Computed values

zinc-blende mercury telluride, (110) face, 9.2-Å-thick slab by GGA-PBEsol → ionization potential 4.90 eV [measured: HgTe (F-43m): ionisation energy 5.5 eV (photoelectric threshold)]
α-alumina, (0001) face, 6.5-Å-thick slab by DFT-LDA → ionization potential 7.51 eV
PbSnSSe (space group No. 156), (11-20) face, 8.2-Å-thick slab by r²SCAN → ionization potential 4.59 eV
MoSeTe (space group No. 164), two-dimensional crystal, thickness 1 layer by DFT-LDA (remark: doubtful) → ionization potential 5.10 eV
sodium yttrium chloride (Na3YCl6) (space group No. 148), (11-20) face, 14.1-Å-thick slab by HSE06@PBE → ionization potential 8.08 eV
MgCdZnO3 (space group No. 156), (11-20) face, 5.0-Å-thick slab by GGA-PBEsol → ionization potential 5.64 eV
Ga3AlAs3Sb (space group No. 156), (11-20) face, 10.3-Å-thick slab by GGA-PBE → ionization potential 4.91 eV
ferroelectric orthorhombic zirconia, (100) face, 8.0-Å-thick slab by GGA-PBE → ionization potential 7.12 eV
gallium nitride (GaN), (10-10) face, 8.3-Å-thick slab by GGA-PBEsol → ionization potential 5.73 eV [measured: GaN (P63mc): ionisation energy 7.5 eV (p-type; sum of electron affinity and band gap)]
MgCdSe2 (space group P3m1), (11-20) surface, 10.7 Å film by DFT-LDA → ionization potential 6.17 eV
antimony selenide (Sb2Se3), Ge on the Sb site (6-fold site) in a sheet, 12.5% Ge substitution by r²SCAN (remark: doubtful) → ionization potential 5.19 eV
cubic strontium fluoride, (311) face, 10.4-Å-thick slab by GGA-PBE → ionization potential 6.88 eV [measured: SrF2 (Fm-3m): ionisation energy 10.96 eV (printed as work function, counted from valence band top)]